DFT results

Calculations on MgCdSe2 in R-3m with PET-OMAD-S (machine-learned potential) yield a total-energy difference E − E_P$\bar{6}$m2 of -20.94 meV/atom.